{"formula": "AgF₆SrZn", "sg": "#15", "xc": "DFT-r2SCAN", "shortest Zn–F bond length [Å]": 1.95, "shortest Ag–F bond length [Å]": 2.12, "shortest Sr–F bond length [Å]": 2.39}